| Compound | Symmetry | Functional | n-type doping limit below the conduction band minimum [eV] |
|---|---|---|---|
| RbMgAuS2 | #67 | the study of doping limits (r2SCAN, against HSE06's band edges) | 0.99 |